Calculated properties

We ran DFT-r2SCAN on RbScO2 (space group R-3m) and found that its enthalpy of formation is -2.93 eV per atom.

When Y₃PuGe₃ (space group R3c) is calculated with DFT-r2SCAN, the G-modulus is 43 GPa and the Young's modulus E is 106 GPa.

When Mn₄TiN₅ (space group I4/m) is calculated with DFT-r2SCAN, the net magnetic moment μ is 0.00 μB per atom.

When the (010) surface plane of NaSc₇V₇O₂₈(ClO₄) (space group Fmm2) is calculated with DFT-r2SCAN, the surface energy σ is 0.51 J m⁻².